Calculated properties

## a single Bi adatom at a close-packed step of Ag(100)
r2SCAN+rVV10 results
remark: this method missed its lab check on metal adatoms
adatom adsorption energy at the lower step edge, referenced to the isolated atom (negative if bound): -3.172 eV

## isolated Pt adatom at the A step of stepped Os(0001) (square microfacet)
r2SCAN+rVV10 results
remark: this method missed its lab check on metal adatoms
adatom adsorption energy at the lower step edge, referenced to the isolated atom (negative if bound): -7.081 eV

## a single Ni adatom at a close-packed step of V(110)
RPBE results
remark: the same calculation in r2SCAN+rVV10 missed its lab check on metal adatoms; the adatom is metastable, as it's lower once it enters or rearranges the surface; the program warned about an electronic state
adatom adsorption energy at the lower step edge, referenced to the isolated atom (negative if bound): -4.711 eV

## isolated Pd adatom at the A step of stepped Pt(111) (square microfacet)
RPBE results
remark: the same calculation in r2SCAN+rVV10 missed its lab check on metal adatoms
adatom adsorption energy at the lower step edge, referenced to the isolated atom (negative if bound): -3.177 eV

## a single Pt adatom at a close-packed step of Rh(100)
r2SCAN+rVV10 results
remark: this method missed its lab check on metal adatoms; the program warned about an electronic state; the slab's magnetism may be an artefact
adatom adsorption energy at the lower step edge, referenced to the isolated atom (negative if bound): -6.145 eV

## single zinc adatom at the B-type step edge, with its triangular microfacet, on hafnium (0001)
r2SCAN+rVV10 results
remark: this method missed its lab check on metal adatoms; the slab's magnetism may be an artefact
adatom adsorption energy at the lower step edge, referenced to the isolated atom (negative if bound): -2.459 eV

## isolated Sb adatom at the A step of stepped Ir(111) (square microfacet)
RPBE results
remark: not checked against measurements
adatom adsorption energy at the lower step edge, referenced to the isolated atom (negative if bound): -4.879 eV

## isolated Fe adatom at the A step of stepped Zn(0001) (square microfacet)
PBEsol results
remark: the same calculation in r2SCAN+rVV10 missed its lab check on metal adatoms; the adatom is metastable, as it's lower once it enters or rearranges the surface
adatom adsorption energy at the lower step edge, referenced to the isolated atom (negative if bound): -3.772 eV